Simulation summary

Compound, Space group, Method, Result
tetragonal Ni2Pt3Au, No. 123, r2SCAN meta-GGA, total DOS at the Fermi energy calculated with SOC 0.86 per eV per atom
cubic TiTaCrMn, No. 216, r2SCAN meta-GGA, total DOS at the Fermi energy calculated with SOC 0.90 per eV per atom; cohesive energy including spin-orbit coupling 4.73 eV per atom
tetragonal ZrPt2In7, No. 139, r2SCAN meta-GGA, total DOS at the Fermi energy calculated with SOC 0.29 per eV per atom
Sc5Sb3, P63/mcm, r2SCAN meta-GGA, total DOS at the Fermi energy calculated with SOC 0.61 per eV per atom
monoclinic Ba3In4Bi2, No. 12, r2SCAN+rVV10, total DOS at the Fermi energy calculated with SOC 0.22 per eV per atom
Cs2Np2PuTe6, C2/m, r2SCAN+rVV10, total DOS at the Fermi energy calculated with SOC 0.33 per eV per atom
hexagonal Hf3Co2Cu3, No. 189, r2SCAN meta-GGA, total DOS at the Fermi energy calculated with SOC 0.69 per eV per atom; cohesive energy including spin-orbit coupling 5.04 eV per atom
orthorhombic W13Mo3, No. 38, r2SCAN meta-GGA, total DOS at the Fermi energy calculated with SOC 0.39 per eV per atom